crystal & symmetry & case & theory & remark & result \\
\hline
GaSeI & I41/a & (100) surface & r2SCAN & - & surface energy per unit area 0.02 J/m2 \\
Pt$_5$Ag$_3$ & R-3m, no. 166 & - & BEEF-vdW & - & ρ$_{calc}$ 16.18 g/cc; D(E$_F$) 0.90 per eV per atom \\
TaCo$_4$Al$_3$ & I4/mmm, no. 139 & - & r2SCAN & - & spin polarization of the current (negative for minority spin) 62 %; min. plasma freq. over all directions 2.09 eV; largest principal value of the plasma frequency tensor 3.84 eV; ρ × λ 21.1 10⁻¹⁶ Ω m²; (ρλ)_min (best transport axis) 16.6 10⁻¹⁶ Ω m²; product of bulk resistivity and mean free path along the least favourable axis 47.3 10⁻¹⁶ Ω m² \\
Ca$_4$ScSn$_3$ & I4/mcm, no. 140 & - & r2SCAN & - & magnetic moment per atom 0.00 μB per atom \\
(112) CoGaGe surface & Pnma, no. 62 & spin-restricted & r2SCAN & - & vacuum work function 4.49 eV \\
LuHf$_2$B$_6$ & R-3m, no. 166 & - & r2SCAN & - & cell volume per atom 10.2 A^3/atom \\
Mn3Ta8S16 & Pmna & - & r2SCAN+rVV10 & the magnetic order is undecided & magnetic moment per atom 0.50 μB per atom \\
(110) NiCuZnAl surface & F-43m, no. 216 & - & r2SCAN & on (110), next to Al, Cu and Ni & r2SCAN energy of H$_2$ fragments coadsorbed on neighboring sites -0.58 eV \\
LiYGeSe$_4$ & Pnma, no. 62 & - & r2SCAN+rVV10 & - & cell volume per atom 25.7 A^3/atom \\
CuPS & Pnma, no. 62 & - & r2SCAN & - & cell volume per atom 17.3 A^3/atom \\
BiGaS$_3$ & Ama2, no. 40 & - & r2SCAN+rVV10 & - & magnetic moment per atom 0.00 μB per atom \\
Na3Sr2GaAs2Te2 & Ibam & - & r2SCAN+rVV10 & - & cell volume per atom 28.8 A^3/atom \\
Zr$_2$Ti$_6$N$_5$ & R-3m, no. 166 & - & a learned potential, on a structure that the potential relaxed and DFT didn't & - & volume after relaxation with a machine-learning interatomic potential instead of DFT 12.13 A^3/atom; MLIP formation energy (MLIP-relaxed structure, no DFT relaxation) -1.440 eV/atom; MLIP energy above competing phases (MLIP-relaxed structure, no DFT relaxation) 81 meV per atom \\
TlCdF$_3$ & P4/nmm, no. 129 & - & r2SCAN+rVV10 & - & cell volume per atom 16.4 A^3/atom \\
Sr$_3$(BO$_3$)$_2$ & R-3c, no. 167 & - & r2SCAN & - & ρ$_{calc}$ 4.26 g/cc; atomisation energy per atom 6.26 eV/atom \\
Sc$_2$Co$_3$Al$_9$ & C2/c, no. 15 & - & the RPA on formation and cohesion (on r2SCAN's orbitals) & - & E$_{coh}$ (RPA) 4.08 eV/atom \\